DFT results

K₃Ag₃SbAs (R3m), under 3 GPa pressure; r²SCAN; atomic volume 26.7 Å^3/atom
Ba₂BiI (R-3m); r²SCAN; atomic volume 47.4 Å^3/atom
ordered PuIn₀.₅Ga₀.₅ (P4/mmm); BEEF-vdW; atomic volume 24.8 Å^3/atom
LaPtGe2Si (I4mm); AM05; atomic volume 19.1 Å^3/atom